Simulation summary

1. low-density amorphous structure of InGaZnO4 at 5.53 grams per cubic centimetre, Ga atom (bonded to 4 O; 3.69 Å from the defect) at interstitial H (charge -1; as H on metal; nearest metals In at 1.7 Å, Ga at 2.9 Å, In at 2.9 Å, Ga at 3.4 Å and Ga at 3.5 Å): DFT (r2SCAN) (remark: such values missed their lab check; a learned potential made the glass; usually not the lowest form at this charge; includes a lasting rearrangement of the glass; the sign means little, as η is near 1) C_Q(⁷¹Ga) 18.1 MHz, ηQ 0.94
2. 3C-SiC in F-43m, P on C's site, charge +1, no free-carrier scattering, 1e20 defects/cm³: HSE06 (partly with r²SCAN force constants) + T-matrix and Boltzmann transport (remark: the same calculation in r2SCAN missed its lab check on dopants that give free carriers; the defect's scattering is probably a little low) average phonon-defect scattering rate at 2 THz due to force-constant changes only 0.028 ns⁻¹, average phonon-defect scattering rate at 3 THz due to force-constant changes only 0.17 ns⁻¹, average phonon-defect scattering rate at 4 THz due to force-constant changes only 0.66 ns⁻¹, average phonon-defect scattering rate at 6 THz due to force-constant changes only 5.6 ns⁻¹, average phonon-defect scattering rate at 8 THz due to force-constant changes only 54 ns⁻¹, average phonon-defect scattering rate at 12 THz due to force-constant changes only 51 ns⁻¹
3. BH2OC(CF3)(CHC(CF3)(O)) adsorbed on Ru(0001): detailed balance with unit sticking on rev-vdW-DF2 (remark: this method missed its lab check on binding energies) desorption rate constant at 200 °C, log10(k/s⁻¹) -15.5, desorption rate constant at 300 °C, log10(k/s⁻¹) -9.4, desorption rate constant at 400 °C, log10(k/s⁻¹) -5.2
4. reaction Rh(Me-amd)(CO)2(g) → Rh(s) + 1/2 CH3NC(CH3)NCH2(g) + HCN(g) + 2 CO(g) + CH4(g), Me-amd: N,N'-dimethylacetamidinate: CCSD(T) with measured sublimation enthalpies reaction enthalpy ΔH at T = 298 K 1.36 eV